Q: What does r2SCAN+SOC give for free carriers (electrons) in defect chalcopyrite HgGa2S4?
A: The highest power factor over relaxation time (with a coefficient of at least 100 microvolt per K, 900 K) is 9.7 ×10¹⁰ W/(m K² s).

Task: estimate the r2SCAN+SOC result for electrons in beta-SeO2 (Pmc21).
Answer: highest power factor over relaxation time (300 K) 16 ×10¹⁰ W/(m K² s), highest power factor over relaxation time (600 K) 36 ×10¹⁰ W/(m K² s) and highest power factor over relaxation time (900 K) 46 ×10¹⁰ W/(m K² s)